Simulation summary

At the r2SCAN level, an In atom (bonded to 6 O; 3.58 Å from the defect) at an O vacancy holding two H (charge +2; as one H on metal and a hydroxyl; the missing O was bonded to 1 In, 1 Ga and 2 Zn; nearest metals Zn at 1.7 Å, Ga at 2.0 Å, Zn at 2.1 Å, In at 3.0 Å and Ga at 3.4 Å) in non-crystalline In–Ga–Zn oxide with [In]:[Ga]:[Zn] = 3:1:2 (remark: not checked against measurements; a learned potential made the glass; includes a lasting rearrangement of the glass; without the cell's charged background, about 0.2 eV higher per unit of positive charge; with the core hole its sign may differ) shows an In 1s XPS binding energy shift (initial-state approximation) referenced to the mean of all In sites in the defect-free film of -0.16 eV and an In 1s binding energy shift without final-state effects, relative to the same atom in the absence of the defect of -0.06 eV.

According to PBE0-D3(BJ)//ωB97X-D3(BJ), dissociative electron attachment to gas-phase Sc(NH$_{2}$) giving NH$_{2}$⁻ and Sc (remark: not checked against measurements) has a thermodynamic threshold energy at 0 K of 3.09 eV.